{"formula": "MgTi2V2N5", "sg": "C2/m", "xc": "DFT (r2SCAN)", "shear modulus G [GPa]": 195, "Young's modulus [GPa]": 466}
{"formula": "CaBi2O4", "sg": "C2/m, No. 12", "xc": "r²SCAN+rVV10", "remark": "the crystal is unstable", "decomposition energy per O2 released [eV per molecule]": 4.09}
{"formula": "LaRhS3", "sg": "Pnma, No. 62", "xc": "r²SCAN+rVV10", "E_form [eV per atom]": -1.6}
{"formula": "Na4CrOsW2O12", "sg": "P-1", "xc": "r²SCAN+U", "largest atom-resolved magnetic moment [μB]": 2.31, "magnetic polarization J [T]": 0.00, "E(lowest non-FM order) − E(FM) [meV per magnetic atom]": -94}